Calculated properties

compound  space group  case  theory  remark  result
adsorbate-free monoclinic HfO$_{2}$(-111) surface  -  ordered monolayer of the carboxylic acid C11H5F17O2 (R-COOH → RCOO* + H*, R = 1H,1H,2H,2H-perfluorodecyl, H* on a surface anion)  rev-vdW-DF2  this kind of calculation missed its lab check  most favorable packing density by energy per molecule (2.29 or 3.44) 2.29 molecules/nm²
baddeleyite (zirconium oxide)  -  point defect Re$_{\mathrm{Zr}}$, net spin 1 μB at charge -4 and 0 μB at charge -5  HSE06 hybrid DFT  one charge is never the lowest (negative U); the host also self-traps holes; such values missed their lab check  photoluminescence linewidth at 0 K for recombination of a valence-band hole with the defect in charge state -5 0.48 eV
H-terminated Ge(110) (one H per top-layer Ge atom)  -  -  r2SCAN on r2SCAN+rVV10 geometries  -  high-frequency relative permittivity in the thickness direction at mid-thickness of a thin slab 13.0
the reaction Ta(NH)I* → TaI* + NH* on N-terminated ε-TaN(10-11)  -  -  harmonic transition-state theory on optB88-vdW//rev-vdW-DF2  the same calculation in rev-vdW-DF2 missed its lab check on barriers; the saddle has no imaginary mode on a rigid slab  log10 of the rate constant of the forward reaction in s⁻¹ at 200 °C 4.0; log10 of the rate constant of the forward reaction in s⁻¹ at 300 °C 5.5; log10 of the rate constant of the forward reaction in s⁻¹ at 400 °C 6.5; log10 of the backward rate constant in site⁻¹ s⁻¹ at 300 °C and unit coverages 8.0
a-Al$_{2}$O$_{3}$ (7.2 OH/nm²)  -  MoCl5 adsorbed on a full inhibitor layer of butylphosphonic acid (bound by BuPO3H2 + OH* → PC4H10O3* + H2O; 5.4 per nm²), 1.11 nm² cell, gas at 10 Pa  transition-state theory on r2SCAN+rVV10  not checked against measurements; one patch of a glass that a learned potential made; the reference layer relaxed to a lower form; the slab has a lower form; with estimated vibrations  log₁₀ of the equilibrium fractional surface coverage of the undissociated molecule at 400 °C, reactions excluded -9.7
polar orthorhombic (Pca21) ZrO2 with Sc on 6.25% of the cation sites and compensating vacancies on 1.56% of the O sites  -  (111) film at +1% biaxial strain, one quasi-random Zr30Sc2O63 cell, uniform polarization reversal with oxygen crossing the cation planes, through Pbcm  HSE06 on r2SCAN+rVV10 geometries  not checked against measurements  energy barrier to polarisation reversal, ΔE$_{b}$ 168.4 meV per formula unit
amorphous In-Zn oxide (In:Zn = 1:5)  -  Zn atom (bonded to 4 O; 3.02 Å from the defect) at interstitial H (charge -1; as H on metal; nearest metals Zn at 1.6 Å, Zn at 1.9 Å, Zn at 2.4 Å, Zn at 2.4 Å and Zn at 2.9 Å)  r2SCAN meta-GGA  such values missed their lab check; a learned potential made the glass; usually not the lowest form at this charge  ⁶⁷Zn quadrupole coupling constant (C_Q) 17.3 MHz; asymmetry parameter of the nuclear quadrupole interaction 0.79
a-SiO$_{2}$ (4.1 OH/nm²)  -  reaction [CH3O3S]* + Ru(EtCp)2 → EtCp* + [CH3O3S]Ru(EtCp) (Ru(EtCp)2 = bis(ethylcyclopentadienyl)ruthenium) at a full inhibitor layer of methanesulfonic acid (bound by MeSO3H + OH* → CH3SO3* + H2O; 3.4 per nm²), less one molecule per cell,, 1.45 nm² cell  ωB97M-V//r2SCAN+rVV10  not checked against measurements; one patch of a glass that a learned potential made; the slab has a lower form  reaction energy with the products still adsorbed, referenced to the separated reactants 2.09 eV; E(separated products) − E(separated reactants) 2.80 eV
CHC adlayer on the Si-terminated MoSi$_{2}$(112) surface (tetragonal phase)  -  1.24 nm² cell  RPBE//rev-vdW-DF2  not checked against measurements; the surface itself rearranges  adlayer formation energy per adsorbate at 9.7/nm², with gaseous CH$_{4}$ and H$_{2}$ as reference states 4.03 eV; adlayer formation energy per adsorbate at 12.1/nm², with gaseous CH$_{4}$ and H$_{2}$ as reference states 4.28 eV
interstitial C atom close to the interface between SiO$_{2}$ and 4H-SiC(11-20)  -  0.9 Å into the 4H-SiC from interface 1, bonded to 1 C + 2 Si at charge +2, bonded to 1 C + 3 Si at charge -2  HISS  one site in one model; one charge is only metastable; a lower state of another sort isn't counted; the defect moves or rebonds away from this site; the same calculation in HSE06 missed its lab check  (0/-1) charge transition level above the VBM of 4H-SiC 4.31 eV
hexagonal Ag1 Sb3 Zr5  P6$_{3}$/mcm  r2SCAN structure  r2SCAN + Boltzmann transport with a constant mean free path  this method missed its lab check; so anisotropic that a polycrystal's value can lie far from the mean  apparent carrier conc. n$_{Hall}$ at 295 K (from magnitude of avg. R$_{H}$) 0.585 ×10²² cm⁻³; Hall mobility at 295 K normalized to a 1 nm mean free path 4.13 cm2/V·s
alpha-quartz germanium oxide  -  point defect Al$_{\mathrm{Ge}}$, in its lowest form at each charge  DD-r2SCAN  not checked against measurements  transition level ε(0/-1) measured from the VBM 2.76 eV; pressure derivative of the (0/-1) level position above the valence-band maximum -7 meV/GPa; linear pressure coefficient of E$_{CBM}$ − ε(0/-1) 55 meV/GPa